Simulation summary

| crystal | system | theory | remark | minimum bond length from adsorbed-species nitrogen to surface iridium [Å] | carbon–hydrogen bond length in the adsorbate [Å] | carbon–nitrogen bond length in the adsorbate [Å] |
|---|---|---|---|---|---|---|
| CN-precovered Ir(111) (6.8 CN per nm²) with adsorbed HCN | 1.03 nm² cell | rev-vdW-DF2 | the search may have missed a lower arrangement of the layer | 1.97 | 1.08 | 1.15 |